Simulation summary

With r2SCAN, we obtain for Hf7TiC5 in Cm an average distance from Hf to its 3 nearest neighbors of 2.264 angstrom and an average distance from Ti to its 3 nearest neighbors of 2.177 angstrom.

With PBEsol, we obtain for C$_{5}$Hf$_{3}$Ta$_{5}$ in Cm an average distance from Hf to its 3 nearest neighbors of 2.249 angstrom and an average distance from Ta to its 3 nearest neighbors of 2.176 angstrom.